DFT results

## monolayer of Ga₂SeTe₂ adopting the α-In₂Se₃ structure, layer sequence Te–Ga–Te–Ga–Se from top to bottom, reversed polarity (4-fold metal at top), cell clamped to the polar one (4-fold metal at bottom)
DFT-LDA results
remark: not checked against measurements; the gap closes away from the polar form, so it's sensitive to the k-mesh
energy relative to the polar form: 65.70 meV per 5-atom cell

## Ga₂S₂Se quintuple layer of α-In₂Se₃ type (S-Ga-Se-Ga-S from the top), in a form with both metals fourfold, on its own relaxed lattice
r2SCAN+rVV10 results
remark: not checked against measurements
energy relative to the polar form: 62.14 meV per 5-atom cell

## an α-In2Se3-type monolayer of AlInTe3 (Te-Al-Te-In-Te from the bottom), the polar form is the one with its fourfold metal below, in a form with sixfold metals and the middle anion centred (AbCaB), on the polar form's lattice
HSE06 on r2SCAN+rVV10 geometries results
remark: not checked against measurements
energy relative to the polar form: 380.31 meV per 5-atom cell

## single layer of Ga₂S₃ adopting an α-In₂Se₃-type lattice, at +2% biaxial strain, in a form with both metals fourfold, on the polar form's lattice
DFT-LDA results
remark: not checked against measurements
energy relative to the polar form: 107.76 meV per 5-atom cell